* monoclinic ZrO₂ in P2₁/c, Si replacing Zr neighboring Mg replacing Zr: PBE0 binding energy E_b (energy cost of separating the pair) for Mg_Zr[-2] + Si_Zr[0] ⇌ (Mg_Zr-Si_Zr)[-2] 0.57 eV
* monoclinic HfO₂ in P2₁/c, Y replacing Hf neighboring Al replacing Hf: HSE06 (remark: the host may rearrange around Al_Hf–Y_Hf(0); the host may rearrange around Al_Hf(+1); the host may rearrange around Y_Hf(+1)) binding energy E_b (energy cost of separating the pair) for Fermi level at the host's own trapped hole's level 1.19 eV
* HfZrO4 in Pc, Y on Hf's site next to Y on Zr's site, an ordered alloy: HSE06 (remark: the host may rearrange around Y_Hf–Y_Zr(+2); the host may rearrange around Y_Hf(+1); the host may rearrange around Y_Zr(+1)) binding energy E_b (energy cost of separating the pair) for Y_Hf[+1] + Y_Zr[+1] ⇌ (Y_Hf-Y_Zr)[+2] 0.62 eV
* α-quartz SiO₂, S replacing O neighboring N replacing O: HSE06 (remark: the host may rearrange around N_O–S_O(+2)) binding energy E_b (energy cost of separating the pair) for N_O[+1] + S_O[+1] ⇌ (N_O-S_O)[+2] 1.64 eV
* α-Al₂O₃ in R3̄c, O self-interstitial neighboring C replacing Al: HSE06 (remark: some electrons of C_Al–O_i(-5) may be the host's own; C_Al–O_i(-5) may not be converged; the host may rearrange around C_Al(-3)) binding energy E_b (energy cost of separating the pair) for C_Al[-3] + Oᵢ[-2] ⇌ (C_Al-Oᵢ)[-5] -0.11 eV
* β-Ga₂O₃ in C2/m, Mg replacing Ga neighboring Ca replacing Ga: HSE06 (remark: the host may rearrange around Ca_Ga–Mg_Ga(+1)) binding energy E_b (energy cost of separating the pair) for Ca_Ga[+1] + Mg_Ga[0] ⇌ (Ca_Ga-Mg_Ga)[+1] 0.40 eV
* A-La₂O₃, O self-interstitial neighboring Y replacing La: HSE06 (remark: the host may rearrange around O_i(+2)) binding energy E_b (energy cost of separating the pair) for Fermi level at the host's own trapped hole's level 0.64 eV
* 3C-SiC in F-43m, P on Si's site next to P on Si's site: r2SCAN binding energy E_b (energy cost of separating the pair) for P_Si[+1] + P_Si[+1] ⇌ (P_Si-P_Si)[+2] -0.47 eV